Calculated properties

With r2SCAN on HSE06 geometries, we obtain for a Pt substitutional on Sn (PtSn) in cassiterite (SnO$_{2}$) (charge +1, spin 1/2, about D2h symmetry, nucleus: Sn with 6 O at 2.06 to 2.08 Å, 3.2 Å from the atom with the most spin, mean of 2 alike) (remark: the isotropic part lacks core polarization) a ¹¹⁹Sn isotropic hyperfine parameter of 39.3 MHz and an anisotropic ¹¹⁹Sn hyperfine coupling constant b (A∥ = a + 2b) of 0.28 MHz.